formula & space group & case & method & remark & result \\
\hline
Y$_{2}$NiAl$_{4}$Ge$_{2}$ & I4/mmm & - & GGA-PBEsol & - & volume 18.0 Å³ per atom \\
FeAu$_{2}$In & Pmmm & - & GGA-PBEsol & doubtful & magnetocrystalline anisotropy (positive for an easy axis) 0.217 meV/atom \\
Nb$_{5}$TiC$_{3}$N$_{3}$ & P3m1 & - & r²SCAN & - & formation energy -0.86 eV per atom \\
NiCu$_{2}$Al$_{4}$ & Cmmm & - & LDA & - & volume 13.3 Å³ per atom \\
LuCuCoP$_{2}$ & I$\bar{4}$m2 & - & LDA & - & density of states within about 0.2 eV of the Fermi level 0.297 states/eV per atom \\
MnCu$_{3}$Fe$_{6}$Al$_{6}$ & C2 & +1% biaxial strain in the (010) plane, other dimensions held & PET-OMat-S (machine-learned potential) & - & energy relative to the unstrained cell 2.508 meV/atom; mean in-plane stress, positive in tension 3.222 GPa \\
C$_{2}$H$_{6}$Cu & P2$_{1}$/c & - & mTASK & - & density of states within about 0.4 eV of the Fermi level 0.080 states/eV per atom \\
Sc2GaAlN4 & P4mm & - & PET-OMat-S (machine-learned potential) & without LO-TO splitting & highest zone-center phonon 735 cm⁻¹ \\